First-principles data

At the phonons alone in PBEsol, at 300 K, with spin-orbit coupling level, TiTa2Re2 [I4/mmm] shows a phonon contribution to the electrical resistivity at 300 K, including spin-orbit effects of 9.83 uOhm cm and an electron λ_mfp (300 K, with SOC) of 12.1 nm.
At the phonons alone in PBEsol, at 300 K, with spin-orbit coupling level, InHfScN [P-6m2, #187] shows a phonon contribution to the electrical resistivity at 300 K, including spin-orbit effects of 12.48 uOhm cm and an electron λ_mfp (300 K, with SOC) of 17.8 nm.
According to phonons alone in PBEsol, at 300 K, with spin-orbit coupling, Ga₂ZnHf [P4/mmm, #123] has a phonon contribution to the electrical resistivity at 300 K, including spin-orbit effects of 8.69 uOhm cm and an electron λ_mfp (300 K, with SOC) of 15.7 nm.
According to phonons alone in PBEsol, at 300 K, with spin-orbit coupling, Pt₃TeSe₃ [R3m, #160] has a phonon contribution to the electrical resistivity at 300 K, including spin-orbit effects of 22.22 uOhm cm and an electron λ_mfp (300 K, with SOC) of 9.2 nm.
According to phonons alone in PBEsol, at 300 K, with spin-orbit coupling, InTl₂ [P6₃/mmc, #194] has a phonon contribution to the electrical resistivity at 300 K, including spin-orbit effects of 19.89 uOhm cm and an electron λ_mfp (300 K, with SOC) of 5.9 nm.